Computed values

Formula; Space group; Functional; Remark; Result
CuAg₂; I4/mmm, No. 139; DFT (r2SCAN); -; "mean Bader charge (Cu) 0.07 e; mean Bader charge (Ag) -0.04 e"
C18H28N4O8; P-1; r2SCAN+rVV10; -; "electron density of states mass 6.3 m_e; effective density of conduction states at 300 K 4e+20 per cm³; distance to the next conduction band 0.01 eV; hole mass 11 m_e; hole density of states mass 6.8 m_e; effective density of valence states at 300 K 4.4e+20 per cm³"
Zr₅MnSb₂; I4/mcm, No. 140; DFT (r2SCAN); -; "electrons per atom (filled shells, Zr 4d) 3.2; band centre from the Fermi level (filled shells, Zr 4d) -1.64 eV; electrons per atom (filled shells, Mn 3d) 5.5; band centre from the Fermi level (filled shells, Mn 3d) -2.88 eV; electrons per atom (filled shells, Sb 5s) 1.5; band centre from the Fermi level (filled shells, Sb 5s) -10.22 eV"
CaCr₂As₂; I4/mmm, No. 139; DFT (r2SCAN); -; mean interband ε2 from 800 to 2500 nm 16
Mg₂PdGa₂; C2/m, No. 12; DFT (r2SCAN); -; resistivity times mean free path along worst axis 18.9 ×10⁻¹⁶ Ω m²
cubic Pb₂ScTaO₆; Fm3̄m, No. 225; GW (G0W0 from r2SCAN); -; "theoretical least direct gap 3.88 eV; quasiparticle weight at valence top 0.76; quasiparticle weight at conduction bottom 0.83; theoretical band gap with spin-orbit coupling 3.47 eV; theoretical least direct gap with spin-orbit coupling 3.47 eV"
Bi2Cu5B4O14; P-1; DFT (r2SCAN); -; bulk modulus 64 GPa
Sc₅Ru₂; C2/c, No. 15; DFT (r2SCAN); metallic, and in good metals electrons carry most of the heat; "bulk over shear modulus 3.05; longitudinal sound speed 4.87 km/s; transverse sound speed 2.33 km/s; mean sound speed 2.62 km/s; Debye temperature 283 K; minimum lattice thermal conductivity 0.70 W/(m K)"